According to r²SCAN, trigonal V7SiAl4C4 (#164) (middle dopant pair) has a shortest distance between the two Si atoms of 3.953 Å.

At the r²SCAN level, orthorhombic Ga6Al2P2SiSb5 (#38) (far configuration) shows a shortest distance between the two Si atoms of 7.260 Å.

According to r²SCAN, monoclinic Hf12Ga3SiC8 (#12) (middle dopant pair) has a shortest distance between the two Si atoms of 6.016 Å.